Computed values

At the PET-MAD-S 1.6 (machine-learned potential) level, Cu2InAlS4 (space group I-42m) (remark: without LO-TO splitting) shows a highest phonon wavenumber at q = 0 (without LO–TO splitting) of 441 cm-1.
At the r²SCAN+D3(BJ) level, a Mo_i⁰ center in tungsten titanium molybdenum sulfide WTiMo2S8 (space group Pmm2, #25) (24-atom cell, from the pure elements) (remark: doubtful: the cells may differ in a second way, such as a distortion that only some of them made, so their differences needn't come from the stated change) shows an E_form of -0.01 eV.
According to PET-OMat-S (machine-learned potential), Ti substituting for Eu in EuLaI4 (space group C2/c) (1 in 4) has a substitutional energy of 3.62 eV.
According to GGA-PBEsol, ordered InP0.6Sb0.4(100) surface (space group C2, #5) (14.5 Å film) has an electron affinity (EA) of 3.60 eV.
According to r2SCAN meta-GGA, a S_O center (site 1 of 4) in Mg1 O3 Si1 (space group Imm2, #44) (1 in 18) has a length of lattice vector a of 2.818 Å, a lattice parameter b of 10.96 Å, a c of 5.898 Å, an average distance from the impurity site to its closest neighbour of 2.170 Å and an atomic volume change ΔΩ/Ω0 of 6.132 %.
At the PET-OMat-S (machine-learned potential) level, the (010) face of lithium oxide LiO3 (space group Imm2, #44) (12.4 Å film) shows an E_surf of 0.34 J/m2.
According to mBEEF, a Mn_Al center in Al1 Ga1 N1 P1 (space group Pmn21, #31) (12.5% Mn) has a M_tot per cell of 4 Bohr magnetons and a maximum local spin moment of 3.748 Bohr magnetons.
According to r²SCAN+D3(BJ), the (110) face of copper arsenide Cu4As (space group I4/m, #87) (4.1 Å film) (remark: doubtful: it includes the strain energy of another functional's geometry) has an E_surf of 2.09 J/m2.
At the HSE06 hybrid DFT level, Sb substituting for Pt in PtN2 (space group Pa-3) (1 in 16) (remark: doubtful: it includes the strain energy of another functional's geometry) shows a substitutional energy of 2.90 eV.
According to optPBE-vdW, intermetallic Pt2Pd2Ni5(001) surface (space group C2/m, #12) (11.0 Å film) has a vacuum work function of 5.39 eV.
At the r²SCAN+SOC level, a Hf_Nb center (site 1 of 2) in zirconium niobium tungsten nitride ZrNb2WN4 (space group P3m1, #156) (1 in 8) shows a mean density of states in a window of roughly ±0.4 eV centred on EF of 0.305 states/eV per atom.
According to HSE06 hybrid DFT, the titanium vanadium arsenide TiVAs (space group P4/nmm, #129) (remark: doubtful: it includes the strain energy of another functional's geometry) has an E_f of -0.94 eV/atom.
At the HSE06 hybrid DFT level, Cs2MgBr4 (space group I4/mmm) shows a length of lattice vector a of 5.441 Å, a c of 17.78 Å, a density ρ of 3.847 g/cc, an average nearest-neighbor distance of 2.974 Å and a shortest interatomic distance of 2.662 Å.
According to r²SCANh, a S_Se⁰ center (site 4 of 4) in Ge6 S1 Se4 Te1 (space group P3m1, #156) (36-atom cell) has a calculated largest Eg near the Fermi energy of 0.596 eV and a calculated energy separation between the highest filled and lowest empty states of 0.596 eV.
At the r2SCAN meta-GGA level, the zirconium nickel gallium antimonide Zr2Ni2GaSb (space group I-42d, #122) shows an atomic volume of 18.0 Å³ per atom.
According to r2SCAN meta-GGA, Lu2 O7 Si2 (space group P21/c, #14) has an electron effective mass of 0.47 m_0.